amorphous phase of In-Ga-Zn-O with 1:3:2 cation stoichiometry, H atom (neighbours Ga at 1.63 Å (which has 4 O), Zn at 1.66 Å (3 O); nearest O at 2.37 and 2.52 Å; H at 2.03 Å) at an O vacancy holding two H (charge 0; as two H on metals; the missing O was bonded to 2 Ga and 2 Zn; nearest metals Zn at 1.9 Å, Ga at 2.0 Å, Ga at 2.1 Å, Zn at 2.4 Å and Zn at 3.4 Å) / LAK on r2SCAN geometries (remark: such values missed their lab check, which had only other elements; a learned potential made the glass) / ²H NMR quadrupolar coupling parameter C_Q 0.076 MHz / asymmetry parameter η of the electric field gradient tensor 0.47